{"compound": "orthorhombic silver indium sulfide", "system": "neutral silver vacancy defect (VAg), Ag-rich regime", "method": "DFT-r2SCAN", "formation energy without structural relaxation [eV]": 1.38}
{"compound": "monoclinic Ba2GaGeN", "space_group": "P2_1/m, monoclinic", "system": "neutral barium vacancy defect (VBa), Wyckoff 2e, x = 0.2, y = 0.25, z = 0.96, barium-rich growth conditions", "method": "r2SCAN+rVV10", "formation energy without structural relaxation [eV]": 4.77}